First-principles data

We ran r²SCAN on Cd8O4SSeTe2 (Pm) (remark: doubtful: the cell and its end members may not have kept one structure) and found that its alloy formation enthalpy from the Pmm2 parent compounds Cd8S5SeTe2 and Cd8O5SeTe2 is 30.06 meV atom⁻¹.